m-Hf0.5Zr0.5O2 (-111) slab in vacuum (P21/c, 6 cation layers), Hf and Zr in alternate planes, bare, doped with 1 N for O and 1 F for O per 44 Å² cell, dopants in the second cation layer by r²SCAN+rVV10 (remark: this method missed its lab check) => segregation energy from the film's middle (negative if favorable) -0.157 eV per N